Calculated properties

HfO$_2$/SiO$_2$ bilayer on (110) silicon, O vacancy (charge 0; 1.5 Å into the amorphous HfO2 from the SiO2/HfO2 interface nearest the channel's upper face; nearest its centre are Hf at 1.9 Å, Hf at 2.0 Å and Hf at 2.0 Å) in a stack / PBEsol on HSE06 geometries (remark: atoms' shifts narrowly missed their lab check; one small model of the interface) / initial-state Hf 4f XPS shift produced by the defect at a single atomic site 1.9 Å from its center -0.25 eV / initial-state Hf 4f core-level shift (CLS) in binding energy due to the defect for a single atom at 2.0 Å from its centre (lower in value of 2 inequivalent sites there) -0.29 eV / defect-induced ΔE$_B$(Hf 4f) (initial state, one atom 2.0 Å from the defect center, higher of 2 distinct values there) -0.12 eV / initial-state O 1s XPS shift produced by the defect at a single atomic site 2.4 Å from its center 0.41 eV / initial-state O 1s XPS shift produced by the defect at a single atomic site 2.5 Å from its center -0.03 eV / initial-state ΔBE(O 1s) due to the defect (single atom, 3rd highest ΔBE of 3 site types 2.6 Å from defect center) -0.02 eV